First-principles data

[HSE06] barium calcium selenide Ba₂CaSe₃ in #70: calculated smallest valence-to-conduction band separation at the same k-point = 2.74 eV, calculated electronic band gap Eg with SOC included = 2.60 eV, calculated Eg^dir (with SOC) = 2.60 eV